Computed values

r2SCAN predicts that rhombohedral Sc₂NSe (R3̄m) has a spectral position of the reflectivity minimum of 710 nm and a reflectance at the dip of 21 %.